Computed values

According to r²SCAN+rVV10, LiAgI2 (space group Pmc21) has a pressure coefficient of the mean refractive index of 28.03 10⁻³ per GPa, a largest stress-optical coefficient of 55.9 per TPa, a max. AOFM for longitudinal acoustic waves of 35.75 10⁻¹⁵ s³/kg and a maximum Brillouin figure of merit n⁷p²/(ρv) of 446.6 10⁻⁹ m² s/kg.
At the r²SCAN+rVV10, from the Fermi surface level, LaYBiO2 (space group C2/m) shows a mean free-carrier plasma frequency ω_pl of 3.20 eV.
According to r2SCAN, YAgS2 (space group Pnma) has a density of 4.75 g/cm3, a decomposition energy (negative if stable) of -14 meV per atom and an E_coh per atom of 4.79 eV/atom.
At the r²SCAN with independent particles and HSE06's gap, at 589 nm level, ilmenite-type ZnGeO3 (space group R-3) (gap: HSE06, wavelength: 589, thickness: 500) shows a refractive index n at 589 nm (below the direct band gap) of 1.94 and a refractive-index anisotropy Δn at 589 nm (when below the direct energy gap) of 0.023.
At the r2SCAN level, K2AlF5 (space group P4/mmm) shows a heat of formation of -3.5 eV/atom.
According to r2SCAN, BaCdSbH (space group P3̄m1) has a volume of 26 Å³/atom.
According to G0W0 from r²SCAN, Zn₂P₂Se₆ (space group R3̄) (start: r²SCAN) has a minimum direct G0W0 band gap (r2SCAN starting point) of 2.72 eV and a lowest direct bandgap relative to the fundamental bandgap (one-shot GW from r2SCAN) of 0.27 eV.
At the PBEsol with the coupling to phonons level, ZrGeSb (space group P4/nmm) shows a Sommerfeld constant γ of 3.03 mJ/(mol K²).
At the r2SCAN level, CaCu₅ (space group P6/mmm) shows a density of 6.72 g/cm3, a decomposition energy (negative if stable) of -30 meV per atom, an E_coh per atom of 3.71 eV/atom and an electronic density of states at the Fermi level N(E_F) of 0.38 per eV per atom.
According to DD-r²SCANH with spin-orbit coupling, Pb₂InSbO₆ (space group R3) has a calculated E_g of 3.5 eV.
According to r²SCAN+rVV10, SrPdCl6 (space group R-3m) has an electron effective mass for density of states calculations of 2.84 m₀, a lightest principal electron mass of 0.32 m₀, a largest principal value of the conduction-band effective mass tensor of 0.48 m₀, an energy separation to the next conduction band at the CBM of 0.00 eV, a hole density-of-states effective mass of 1.79 m₀ and an effective hole mass m_h* along the direction of smallest mass of 1.37 m₀.
At the r2SCAN level, Li₈SrPt (space group R3̄) shows a calculated E_g of 0.0 eV.